Q: What does PBEsol give for AlGaIn2P3Sb in Pm, No. 6 (-0.8% biaxial strain in the (001) plane)?
A: The volume is 24.5 Å³ per atom.

Q: What does PBEsol+DMFT give for CrTl in Fd-3m, No. 227?
A: The calculated band gap is 0.00 eV.